First-principles data

formula	system	functional	minimum adsorbate–surface O–Ru distance [Å]	O-C bond length of the adsorbed species [Å]	C-H bond length of the adsorbed species [Å]
HCOO(ads) on Ru(10-15) at a preadsorbed DMBD coverage of 1.2 nm⁻²	1.69 nm² cell, dmbd: 2,3-dimethylbutadiene	rev-vdW-DF2	2.08	1.27	1.11